| Compound | Method | Result |
|---|---|---|
| HfN(100) [Fm-3m]/NiSb2(101) [Pnnm] | r²SCAN+rVV10 | ideal work of separation 1.82 J/m²; smallest cross-interface atomic separation 2.84 Å; work function difference (HfN minus NiSb2) -2.57 eV |
| CdTe(110) [F-43m]/GeF2(011) [P2_12_12_1] | r²SCAN+rVV10 | ideal work of separation 0.19 J/m²; smallest cross-interface atomic separation 2.46 Å; dipole-induced potential shift at the interface 0.15 eV |